compound & system & theory & expectation value of S² (1.4 Å apart) & expectation value of S² (1.5 Å apart) & expectation value of S² (1.6 Å apart) & expectation value of S² (1.8 Å apart) & expectation value of S² (2 Å apart) & expectation value of S² (2.2 Å apart) \\
\hline
neutral He atom interacting with a neutral Ba atom in vacuum & lowest electronic state found, spin-unrestricted & scalar-relativistic r2SCAN & 0.00 & 0.00 & 0.00 & 0.00 & 0.00 & 0.00 \\